First-principles data

At the HSE06 level, cadmium incorporated on the indium sublattice in Sc<sub>3</sub>InGaN<sub>5</sub> in R3m, no. 160 (substituted fraction x = 1/4) shows a theoretical largest energy gap near the Fermi level of 1.608 eV and a theoretical E<sub>LUMO</sub> − E<sub>HOMO</sub> of 0.000 eV. According to r2SCAN, arsenic incorporated on the oxygen sublattice in rhombohedral BaBiO<sub>3</sub> (substituted fraction x = 1/18) (remark: doubtful: the cells may differ in a second way, such as a distortion that only some of them made, so their differences needn't come from the stated change) has a substitutional energy of 1.9 eV. At the TASK level, a freestanding sheet of CdSbO<sub>2</sub>F in P2<sub>1</sub>/m, no. 11 (1L) shows an electron affinity χ of 2.4 eV. According to r2SCAN, Lu<sub>2</sub>Ge<sub>2</sub>O<sub>7</sub> in C2/m, no. 12 has a ΔH<sub>f</sub> of -2.8 eV per atom. At the HSE06 level, the (110) surface of Sc2RuCo in Fm-3m (11.0 Å film) shows an electronic DOS in a window of about ±0.2 eV centered on the Fermi energy of 0.537 states/eV per atom. Experimentally, BeTe (F-43m) has a band gap of 2.8 eV (zinc blende, 300 K, indirect, optical reflection). At the HSE06 level, BeTe in F-43m, no. 216 shows a theoretical largest energy gap near the Fermi level of 2.759 eV and a theoretical E<sub>LUMO</sub> − E<sub>HOMO</sub> of 2.759 eV. According to r2SCAN, Ca6CoNiMn2O12 in R32 (remark: not the ground state) has a maximum atom-resolved spin moment of 2.737 Bohr magnetons and a mixing enthalpy with respect to R-3c Ca<sub>3</sub>CoMnO<sub>6</sub> and R-3c Ca<sub>3</sub>NiMnO<sub>6</sub> of 0.939 meV/atom. According to PBEsol, TaW<sub>2</sub>Mo in P4mm, no. 99 has a C13 of 183.8 GPa, a C33 of 478.3 GPa, a C44 of 116.1 GPa, a VRH Poisson's ratio of 0.305, an aggregate compressional wave velocity V<sub>P</sub> of 5.207 km/s and a polycrystalline transverse sound velocity of 2.760 km/s. At the HSE06 level, a film with its surfaces parallel to the (110) planes of VIr<sub>8</sub> (approx. thickness: 11 Å, orientation: {100} (parent cubic basis), substitution: Co for outermost Ir) (remark: doubtful: the result may owe much to the strain of another method's geometry) shows an electronic DOS in a window of about ±0.2 eV centered on the Fermi energy of 0.392 states/eV per atom and a spin polarization ratio near the Fermi energy of -5.84 %. At the HSE06 level, Y2NiSi2 in C2/m (remark: doubtful: it includes the strain energy of another functional's geometry) shows a ΔH<sub>f</sub> of -0.9 eV per atom. According to PBEsol, S substituting for As (site 4 of 4) in Al7P3As4 in P1 (1 in 8) has a theoretical largest energy gap near the Fermi level of 1.305 eV and a theoretical E<sub>LUMO</sub> − E<sub>HOMO</sub> of 0.000 eV. At the HSE06 level, gold incorporated on the nickel sublattice (3-fold site) in SrNi<sub>12</sub>B<sub>6</sub> in R-3m, no. 166 (8.33% Au doping) shows an electronic DOS in a window of about ±0.4 eV centered on the Fermi energy of 0.318 states/eV per atom. According to PBEsol, carbon incorporated on the nitrogen sublattice (site 5 of 5) in Sc<sub>3</sub>In<sub>3</sub>Ga<sub>2</sub>N<sub>8</sub> in C2/m, no. 12 (substituted fraction x = 1/24) has a theoretical largest energy gap near the Fermi level of 0.947 eV and a theoretical E<sub>LUMO</sub> − E<sub>HOMO</sub> of 0.045 eV. According to r2SCAN, a (101) film of Mg2HfZn3 (about 12 Å thick ({310} on the underlying cubic axes)) has an electronic DOS in a window of about ±0.2 eV centered on the Fermi energy of 0.483 states/eV per atom. At the HSE06 level, nitrogen incorporated on the oxygen sublattice (site 1 of 2) in Ti<sub>2</sub>O<sub>3</sub> in Immm, no. 71 (substituted fraction x = 1/27) (remark: doubtful: the cells may differ in a second way, such as a distortion that only some of them made, so their differences needn't come from the stated change) shows an electronic DOS in a window of about ±0.4 eV centered on the Fermi energy of 0.118 states/eV per atom. According to HISS, the (1 0 0) face of FrLiZnPo<sub>2</sub> in I-4m2, no. 119 (slab thickness = 9.1 Å) has an electron affinity χ of 3.0 eV. At the SevenNet-0 (machine-learned potential) level, a neutral lanthanum-site vacancy (3-fold site) in ordered La<sub>4</sub>Ge<sub>2.5</sub>Sn<sub>0.5</sub> in I-4, no. 82 (28-atom cell, chemical potentials of the pure elements) shows a defect formation enthalpy ΔH<sub>f</sub> of 2.1 eV. According to HSE12s, Hf<sub>6</sub>MnSn<sub>2</sub> in P-62m, no. 189 has an electronic DOS in a window of about ±0.4 eV centered on the Fermi energy of 0.689 states/eV per atom. According to mBEEF, the (010) surface of TiCoNi4Al4 in Cm (4.1 Å film) has a vacuum work function of 4.9 eV. According to r2SCAN, HfTiFe2Ir2Ga2 in P-4m2 has an electronic DOS in a window of about ±0.4 eV centered on the Fermi energy of 0.231 states/eV per atom. At the HSE06 level, Mg<sub>5</sub>Y in P4/mmm, no. 123 (remark: doubtful) shows an electronic DOS in a window of about ±0.2 eV centered on the Fermi energy of 0.370 states/eV per atom. At the r2SCAN level, neutral cobalt on the zirconium site (site 1 of 2) in ordered Hf<sub>0.25</sub>Zr<sub>0.75</sub>Co in Pmmm, no. 47 (32-atom cell, chemical potentials of the pure elements) shows a defect formation enthalpy ΔH<sub>f</sub> of -4.7 eV. At the r2SCAN+D3(BJ) level, the (100) surface of SrRh2SiAs in I4mm (4.1 Å film) (remark: doubtful) shows an electronic DOS in a window of about ±0.2 eV centered on the Fermi energy of 0.504 states/eV per atom. According to r2SCAN, a neutral vanadium-site vacancy in Nb<sub>2</sub>VN<sub>3</sub> in R32, no. 155 (simulation box of 24 atoms) has an average outward displacement of the defect's nearest neighbors of 0.131 Å and a maximum atomic displacement in the host lattice of 0.132 Å. At the PBEsol level, Ti substituting for Nb (site 2 of 4) in VNb4O12 in P1 (1 in 8) shows a total spin moment m<sub>s</sub> of the cell of 1 Bohr magnetons and a maximum atom-resolved spin moment of 0.460 Bohr magnetons. In experiments on AgCl (Fm-3m), the band gap is 3.2 eV (rock-salt, 300 K, indirect). At the HISS level, rock-salt AgCl in Fm-3m shows a theoretical largest energy gap near the Fermi level of 3.147 eV and a theoretical E<sub>LUMO</sub> − E<sub>HOMO</sub> of 3.147 eV. At the r2SCAN level, the (110) surface of Li2CaGe in Fm-3m (13.9 Å film) (remark: doubtful) shows a vacuum work function of 2.8 eV. At the HSE06 level, the (11-20) surface of Pb4SnSSe4 in R3m (8.5 Å film) shows an electron affinity χ of 3.2 eV. According to PET-OMat-S (machine-learned potential), zirconium incorporated on the niobium sublattice in NbFeNi<sub>2</sub> in I4/mmm, no. 139 (substituted fraction x = 1/9) has a substitutional energy of -0.3 eV. At the N12 level, ordered HfSe<sub>1.75</sub>Te<sub>0.25</sub> in P3m1, no. 156 shows an electronic DOS in a window of about ±0.4 eV centered on the Fermi energy of 0.201 states/eV per atom. According to PBEsol, a film with its surfaces parallel to the (110) planes of NbRhAl<sub>2</sub> (approximately 8 Å thick, indexed in the ordered unit cell, with Ru on the outermost Al sites) has a theoretical energy band gap of 0.0 eV. At the HSE06+D3(BJ) level, a sheet of Sb6S4Te5 in Cm (1 layer) shows a theoretical energy band gap of 1.2 eV.